Calculated properties

| crystal | symmetry | system | functional | remark | average DOS within approximately ±0.4 eV of the Fermi level [states/eV per atom] |
|---|---|---|---|---|---|
| GaZnSr | Imm2, no. 44 | - | rev-vdW-DF2 | - | 0.451 |
| Al4ScY3 | Im-3m, no. 229 | - | MN15-L | - | 0.357 |
| AuSrP | Immm, no. 71 | - | r²SCAN | doubtful | 0.092 |
| AgLaMg2 | F-43m, no. 216 | neutral Mg vacancy (V_Mg) (next to 4 Ag and 4 Mg), 64-atom simulation cell | HISS | - | 0.534 |
| Zn5Ba | Cmcm, no. 63 | - | HSE06 | - | 0.354 |
| Rh | Fm-3m | Zr substituting for Rh, 1 in 27 | r²SCAN | - | 1.274 |
| 1T-TiSe2 | - | substitutional Nb on the Ti site (Nb_Ti), 1 out of 9 | rVV10 | - | 0.427 |
| ordered YTe0.5Se0.5 | P63/mmc, no. 194 | - | r²SCAN+D3(BJ)-ATM+SOC | - | 0.358 |
| InGa7N7As | Pm | - | HSE06 | - | 0.042 |
| Zr2N | P-3m1 | neutral Zr vacancy, 27-atom cell | HSE06 | - | 0.530 |
| C15 Co2Nb | Fd-3m, no. 227 | substitutional Pb on the Co site (Pb_Co), 1 out of 16 | HSE06 | - | 0.748 |
| Sn3GaAg4Sr2 | C222, no. 21 | - | r²SCAN | - | 0.448 |
| In3Zr | I4/mmm, no. 139 | - | HSE06 | - | 0.303 |
| Pt9Zn2Sn | P4/mmm | - | SCAN+rVV10 | - | 0.609 |
| Cu4RhCa | F-43m, no. 216 | substitutional Zn on the Cu site (Zn_Cu), 1 out of 16 | PBEsol | - | 0.437 |
| In3Al4P4Sb3 | R3m | - | HSE06 | - | 0.060 |